- In2Al3P4Sb [R3m], biaxially strained by +2% in the (11-20) plane: DFT (LDA) energy relative to the unstrained cell 8.276 meV/atom, mean in-plane stress, positive in tension 2.805 GPa
- Hg4CdSeTe4 [R3m], shear strain of +3.6% between the [11-20] and [0001] directions: Stillinger-Weber (force field) energy relative to the unstrained cell 1.905 meV/atom, shear stress 0.521 GPa
- SrCa3S4 [P4/mmm], -1.5% axial strain in the [110] direction: vdW-DF2 energy relative to the unstrained cell 1.993 meV/atom, uniaxial stress, positive in tension -1.713 GPa
- Pb2HgSn3Se6 [C2/m], -1% uniaxial strain along [010]: DFT-PBEsol energy relative to the unstrained cell 0.414 meV/atom, uniaxial stress, positive in tension -0.499 GPa